Calculated properties

compound; case; method; remark; result
substitutional Cl on the O site in amorphous In-Zn-O (In:Zn = 1:2); at an O site originally bonded to Zn at 2.02 Å, Zn at 2.04 Å, In at 2.09 Å, In at 2.16 Å; HSE06 (relaxed in HSE06); "a learned potential made the glass; not checked against measurements; one site in one model"; Fermi level, counted upwards from the conduction band minimum, at which the ion takes two electrons and parts into a neutral O vacancy and a distant ion (charge +1) 0.35 eV
one Au interstitial in FSG (SiOF) with 7% F; charge -1, mean over cells' lowest sites; r2SCAN; "this method missed its lab check; the glass is a bond-switching model"; distance from Au to its nearest neighbor 2.35 Å